Computed values

compound	case	theory	remark	d$_{TS}$(H–O) of the bond formed in the reaction [Å]	d$_{TS}$(Ge–Si) of the bond formed in the reaction [Å]	Ge–H separation at the saddle point for the bond that breaks [Å]	O–Si separation at the saddle point for the bond that breaks [Å]	TS imaginary frequency (lower bound) [cm⁻¹]
amorphous SiO$_{2}$ surface with an OH density of 4.1 nm⁻²	reaction GeH4 → GeH3* + H* (with the H going to the surface's O, opening one of the surface's Si-O bonds), 1.45 nm² cell	r2SCAN+rVV10	one patch of a glass that a learned potential made; the reference surface relaxed to a lower form; the slab has a lower form	1.20	2.70	1.87	1.84	1116